alpha-PbO2-type SnO2 [Pbcn], Mo on Sn's site | the study of a defect (r2SCAN, against HSE06's band edges, with one trapped carrier's self-interaction removed) | E_form (mid-gap Fermi level, growth conditions favoring the defect) -1.89 eV
Pd₄Fe₃(1 1 2) slab [C2/m, No. 12] | r2SCAN | work function Φ 4.7 eV